Simulation summary

We ran HSE06 hybrid DFT on the ($\mathrm{H_{i}}$ + $\mathrm{Si_{Hf}}$) complex in ferroelectric orthorhombic hafnium(IV) oxide (charge 0, spin 1/2, about C1 symmetry, nucleus: H with 1 O at 1.00 Å and 1 Hf at 2.57 Å, part of the defect, 1.88 Å from the atom with the most spin) (remark: this charge is never the stable one; the electron may be partly the host's own) and found that its principal ¹H hyperfine value (smallest in size) is -40.2 MHz, its principal ¹H hyperfine value (middle in size) is -42.0 MHz and its principal ¹H hyperfine value (largest in size) is 67.2 MHz.